Formula & Symmetry & System & Method & Result \\
\hline
Ge₂PBr & - & nanosheet, under an in-plane biaxial strain of +1% & DFT-LDA & strain-induced change in total energy 1.244 meV per atom; average in-plane stress σ_2D (+ tensile, − compressive) 0.951 N/m \\
SnSiGe₂ & I4̄2d, #122 & under biaxial strain of -3% in the (001) plane & SCAN & strain-induced change in total energy 18.69 meV per atom; average in-plane stress (σ_xx + σ_yy)/2 (tensile > 0) -4.178 GPa \\
CoAg & P-6m2 & -1.2% uniaxial strain along [1-100] & EAM (force field) & strain-induced change in total energy 0.910 meV per atom; axial stress under uniaxial loading (tensile positive) -1.691 GPa \\
GaInCu₂Se₄ & I4̄, #82 & under biaxial strain of +2% in the (001) plane & DFT-LDA & strain-induced change in total energy 4.014 meV per atom; average in-plane stress (σ_xx + σ_yy)/2 (tensile > 0) 1.407 GPa \\
LiI & P6₃mc, #186 & under biaxial strain of -1.5% in the (0001) plane & PET-MAD-S 1.6 (machine-learned potential) & strain-induced change in total energy 0.781 meV per atom; average in-plane stress (σ_xx + σ_yy)/2 (tensile > 0) -0.251 GPa \\
C & R3̄m, #166 & under biaxial strain of -1% in the (0001) plane & GFN1-xTB (tight binding) & strain-induced change in total energy 8.280 meV per atom; average in-plane stress (σ_xx + σ_yy)/2 (tensile > 0) -15.60 GPa \\
CoTa₂ & I4/mcm, #140 & under biaxial strain of +1% in the (001) plane & EAM (force field) & strain-induced change in total energy 2.670 meV per atom; average in-plane stress (σ_xx + σ_yy)/2 (tensile > 0) 2.733 GPa \\
GeSb2Te4 & - & sheet, -0.75% biaxial strain in its plane & GGA-PBEsol & strain-induced change in total energy 0.974 meV per atom; average in-plane stress σ_2D (+ tensile, − compressive) -0.919 N/m \\